We ran r2SCAN+rVV10 on BaMnP2S8 (P-3, trigonal) and found that its calculated band gap Eg is 0.5 eV.